1. AgIrF5 [C2/c]: r2SCAN constant-volume specific heat capacity at 298 K 0.371 kJ/(kg K)
2. As₂Mn₂Sr [I4/mmm, tetragonal]: r2SCAN constant-volume specific heat capacity at 298 K 0.342 kJ/(kg K)
3. Cu₆NbTaTe₈ [P4̄m2, tetragonal]: r²SCAN+rVV10 constant-volume specific heat capacity at 298 K 0.228 kJ/(kg K)
4. spinel CdS₄Y₂ [Fd3̄m, cubic]: r²SCAN+rVV10 constant-volume specific heat capacity at 298 K 0.385 kJ/(kg K)
5. Ba₂C₄N₄O₄ [P1̄, triclinic]: r2SCAN constant-volume specific heat capacity at 298 K 0.467 kJ/(kg K)
6. Cu5O2(AsO4)2 [P-1]: r2SCAN constant-volume specific heat capacity at 298 K 0.512 kJ/(kg K)
7. K2BaTa2O7 [I4/mmm]: r2SCAN constant-volume specific heat capacity at 298 K 0.355 kJ/(kg K)
8. Al₄BaBi₂O₁₂ [I4/m, tetragonal]: r2SCAN constant-volume specific heat capacity at 298 K 0.397 kJ/(kg K)
9. S₅Sr₂ZnZr [Cmc2₁, orthorhombic]: r2SCAN constant-volume specific heat capacity at 298 K 0.422 kJ/(kg K)
10. NiTiTeO6 [P-31c]: r²SCAN+U constant-volume specific heat capacity at 298 K 0.492 kJ/(kg K)
11. GaSi3C3N [Pm]: r2SCAN constant-volume specific heat capacity at 298 K 0.559 kJ/(kg K)
12. O₄SmV [I4₁/a, tetragonal]: r2SCAN constant-volume specific heat capacity at 298 K 0.419 kJ/(kg K)
13. AuBaBiSr [F4̄3m, cubic]: r²SCAN+rVV10 constant-volume specific heat capacity at 298 K 0.156 kJ/(kg K)
14. ScSe₃Y [Pnma, orthorhombic]: r2SCAN constant-volume specific heat capacity at 298 K 0.320 kJ/(kg K)
15. NiO₆PbSe₂ [Cmc2₁, orthorhombic]: r²SCAN+U constant-volume specific heat capacity at 298 K 0.377 kJ/(kg K)
16. CaO₆TeTi [P312, trigonal]: r2SCAN constant-volume specific heat capacity at 298 K 0.526 kJ/(kg K)
17. Ba2CaO3 [P-3m1]: r2SCAN constant-volume specific heat capacity at 298 K 0.379 kJ/(kg K)
18. CrMg₂N₄Sr [Pmn2₁, orthorhombic]: r2SCAN constant-volume specific heat capacity at 298 K 0.593 kJ/(kg K)
19. Li₁₀O₁₀PbSi₂ [C2/m, monoclinic]: r2SCAN constant-volume specific heat capacity at 298 K 0.810 kJ/(kg K)
20. Mg₆MnO₈V [P4/mmm, tetragonal]: r²SCAN+U constant-volume specific heat capacity at 298 K 0.801 kJ/(kg K)
21. γ-F₆Na₂U: r²SCAN+U constant-volume specific heat capacity at 298 K 0.500 kJ/(kg K)
22. BaO₃Ti [C2/c, monoclinic]: r2SCAN constant-volume specific heat capacity at 298 K 0.424 kJ/(kg K)
23. Ca₂MnO₈Ta₂ [C2/c, monoclinic]: r²SCAN+U constant-volume specific heat capacity at 298 K 0.402 kJ/(kg K)
24. Cl₆Cs₂NaV [Fm3̄m, cubic]: r²SCAN+U+rVV10 constant-volume specific heat capacity at 298 K 0.429 kJ/(kg K)
25. VOF3 [Pc]: r²SCAN+rVV10 constant-volume specific heat capacity at 298 K 0.757 kJ/(kg K)
26. Cl₃CuK₂ [Pnma, orthorhombic]: r²SCAN+rVV10 constant-volume specific heat capacity at 298 K 0.580 kJ/(kg K)
27. Zn2TeSe [P-4m2]: r²SCAN+rVV10 constant-volume specific heat capacity at 298 K 0.283 kJ/(kg K)
28. C₃H₆LiO₇P [P1̄, triclinic]: r²SCAN+rVV10 constant-volume specific heat capacity at 298 K 1.10 kJ/(kg K)
29. U2(C2O4)F6·2H2O [C2/c]: r²SCAN+U constant-volume specific heat capacity at 298 K 0.461 kJ/(kg K)
30. KHCO₃ [P2₁/c, monoclinic]: r²SCAN+rVV10 constant-volume specific heat capacity at 298 K 0.849 kJ/(kg K)
31. CuGdO₃ [R3̄c, rhombohedral]: r2SCAN constant-volume specific heat capacity at 298 K 0.373 kJ/(kg K)
32. Ga₂InSb₃ [Cc, monoclinic]: r²SCAN+rVV10 constant-volume specific heat capacity at 298 K 0.231 kJ/(kg K)